Simulation summary

homogeneous gas reaction in which RhH(CO)4 and Zn(C2H5)2 swap ligands to yield Rh(C2H5)(CO)4 and ZnH(C2H5)
functional: ωB97X-D3(BJ)
internuclear separation of the reacting Rh–H bond in the first reactant: 1.58 angstrom
Mayer bond order of the first reactant's reacting rhodium–hydrogen bond: 0.78
Hirshfeld charge of Rh in the first reactant: 0.16 e
length of the zinc–carbon bond that reacts in the second reactant: 1.96 angstrom
Mayer bond order in reactant 2 of the Zn–C bond involved in the reaction: 0.97
q(Zn) (Hirshfeld, second reactant): 0.48 e